{"formula": "tetragonal Co2Mg2NiSe5", "sg": "P-4m2, No. 115", "case": "transition: Néel", "xc": "DFT-PBE", "magnetic energy difference E_disordered − E_ordered [meV per spin]": 38, "fraction of the local moment magnitude retained in the spin-disordered state [%]": 100, "pressure change on spin disordering [GPa]": 0.0}